Calculated properties

1. dissociative electron capture by gaseous AlBrI to give AlBr⁻ and atomic iodine: r2SCAN-D4//ωB97X-D3(BJ) (remark: not checked against measurements) thermodynamic energy threshold E_thr at 0 K 1.49 eV